Calculations on Hg₂ZnTe₃ (Cc, no. 9) (temperature: 300) with Boltzmann equation in PBEsol (remark: without scattering by electrons) yield an average lattice thermal conductivity at 300 K from the Boltzmann transport equation (PBEsol) of 1.29 W m-1 K-1, a smallest eigenvalue of κ_lat (PBEsol, phonon BTE, T = 300 K) of 1.16 W m-1 K-1 and a ratio of κ_ph in the most conductive direction to that in the least conductive (300 K, Boltzmann equation, PBEsol) of 1.18.

Calculations on CuV2O6 (P-1) (temperature: 300) with Boltzmann equation in PBEsol (remark: without scattering by spins) yield an average lattice thermal conductivity at 300 K from the Boltzmann transport equation (PBEsol) of 3.28 W m-1 K-1, a smallest eigenvalue of κ_lat (PBEsol, phonon BTE, T = 300 K) of 1.82 W m-1 K-1 and a ratio of κ_ph in the most conductive direction to that in the least conductive (300 K, Boltzmann equation, PBEsol) of 2.54.

With Boltzmann equation in PBEsol, we obtain for CuGaSnS4 (I-4) (temperature: 300) an average lattice thermal conductivity at 300 K from the Boltzmann transport equation (PBEsol) of 9.12 W m-1 K-1, a smallest eigenvalue of κ_lat (PBEsol, phonon BTE, T = 300 K) of 8.10 W m-1 K-1, a ratio of κ_ph in the most conductive direction to that in the least conductive (300 K, Boltzmann equation, PBEsol) of 1.38, a PBEsol-BTE average phonon linewidth normalized by frequency at 300 K of 1.24 % and an interband tunnelling share of κ_lat at 300 K (Boltzmann equation, PBEsol functional) of 0.82 %.

Calculations on Cu₂GaAlS₄ (I4̄, no. 82) (temperature: 300) with Boltzmann equation in PBEsol yield an average lattice thermal conductivity at 300 K from the Boltzmann transport equation (PBEsol) of 10.86 W m-1 K-1, a smallest eigenvalue of κ_lat (PBEsol, phonon BTE, T = 300 K) of 10.46 W m-1 K-1, a ratio of κ_ph in the most conductive direction to that in the least conductive (300 K, Boltzmann equation, PBEsol) of 1.06, a PBEsol-BTE average phonon linewidth normalized by frequency at 300 K of 2.70 % and an interband tunnelling share of κ_lat at 300 K (Boltzmann equation, PBEsol functional) of 1.00 %.

With Boltzmann equation in PBEsol, we obtain for Sn₅Te₆ (C2/m, no. 12) (temperature: 300) (remark: without scattering by electrons; metallic, and in good metals electrons carry most of the heat; the lattice part leaves out scattering by electrons, so may be too high) an average lattice thermal conductivity at 300 K from the Boltzmann transport equation (PBEsol) of 1.49 W m-1 K-1, a smallest eigenvalue of κ_lat (PBEsol, phonon BTE, T = 300 K) of 1.09 W m-1 K-1 and a ratio of κ_ph in the most conductive direction to that in the least conductive (300 K, Boltzmann equation, PBEsol) of 1.93.

With Boltzmann equation in PBEsol, we obtain for wurtzite-kesterite Ag₂ZnSiS₄ (temperature: 300) an average lattice thermal conductivity at 300 K from the Boltzmann transport equation (PBEsol) of 0.80 W m-1 K-1, a smallest eigenvalue of κ_lat (PBEsol, phonon BTE, T = 300 K) of 0.76 W m-1 K-1, a ratio of κ_ph in the most conductive direction to that in the least conductive (300 K, Boltzmann equation, PBEsol) of 1.15, a PBEsol-BTE average phonon linewidth normalized by frequency at 300 K of 3.71 % and an interband tunnelling share of κ_lat at 300 K (Boltzmann equation, PBEsol functional) of 15.29 %.

With Boltzmann equation in PBEsol, we obtain for Ag₂Ga₂Te₃Se (C2, no. 5) (temperature: 300) an average lattice thermal conductivity at 300 K from the Boltzmann transport equation (PBEsol) of 1.68 W m-1 K-1, a smallest eigenvalue of κ_lat (PBEsol, phonon BTE, T = 300 K) of 1.59 W m-1 K-1, a ratio of κ_ph in the most conductive direction to that in the least conductive (300 K, Boltzmann equation, PBEsol) of 1.09, a PBEsol-BTE average phonon linewidth normalized by frequency at 300 K of 3.20 % and an interband tunnelling share of κ_lat at 300 K (Boltzmann equation, PBEsol functional) of 4.59 %.

Calculations on ZnBe₂Te₃ (Cc, no. 9) (temperature: 300) with Boltzmann equation in PBEsol yield an average lattice thermal conductivity at 300 K from the Boltzmann transport equation (PBEsol) of 18.41 W m-1 K-1, a smallest eigenvalue of κ_lat (PBEsol, phonon BTE, T = 300 K) of 16.88 W m-1 K-1, a ratio of κ_ph in the most conductive direction to that in the least conductive (300 K, Boltzmann equation, PBEsol) of 1.17, a PBEsol-BTE average phonon linewidth normalized by frequency at 300 K of 0.52 % and an interband tunnelling share of κ_lat at 300 K (Boltzmann equation, PBEsol functional) of 0.50 %.

Calculations on ZnIn2SnP4 (I-42m) (temperature: 300) with Boltzmann equation in PBEsol yield an average lattice thermal conductivity at 300 K from the Boltzmann transport equation (PBEsol) of 38.36 W m-1 K-1, a smallest eigenvalue of κ_lat (PBEsol, phonon BTE, T = 300 K) of 38.27 W m-1 K-1, a ratio of κ_ph in the most conductive direction to that in the least conductive (300 K, Boltzmann equation, PBEsol) of 1.01, a PBEsol-BTE average phonon linewidth normalized by frequency at 300 K of 0.37 % and an interband tunnelling share of κ_lat at 300 K (Boltzmann equation, PBEsol functional) of 0.24 %.

With Boltzmann equation in PBEsol, we obtain for YMoO₃ (Pnma, no. 62) (temperature: 300) (remark: without scattering by spins) an average lattice thermal conductivity at 300 K from the Boltzmann transport equation (PBEsol) of 2.60 W m-1 K-1, a smallest eigenvalue of κ_lat (PBEsol, phonon BTE, T = 300 K) of 2.00 W m-1 K-1 and a ratio of κ_ph in the most conductive direction to that in the least conductive (300 K, Boltzmann equation, PBEsol) of 1.58.

With Boltzmann equation in PBEsol, we obtain for Ag2ZnGeTe4 (I-4) (temperature: 300) (remark: without scattering by electrons) an average lattice thermal conductivity at 300 K from the Boltzmann transport equation (PBEsol) of 2.03 W m-1 K-1, a smallest eigenvalue of κ_lat (PBEsol, phonon BTE, T = 300 K) of 2.00 W m-1 K-1 and a ratio of κ_ph in the most conductive direction to that in the least conductive (300 K, Boltzmann equation, PBEsol) of 1.02.

Calculations on Ba₃Ta₂O₈ (I4₁/a, no. 88) (temperature: 300) with Boltzmann equation in PBEsol yield an average lattice thermal conductivity at 300 K from the Boltzmann transport equation (PBEsol) of 1.46 W m-1 K-1, a smallest eigenvalue of κ_lat (PBEsol, phonon BTE, T = 300 K) of 1.36 W m-1 K-1, a ratio of κ_ph in the most conductive direction to that in the least conductive (300 K, Boltzmann equation, PBEsol) of 1.12, a PBEsol-BTE average phonon linewidth normalized by frequency at 300 K of 3.46 % and an interband tunnelling share of κ_lat at 300 K (Boltzmann equation, PBEsol functional) of 33.78 %.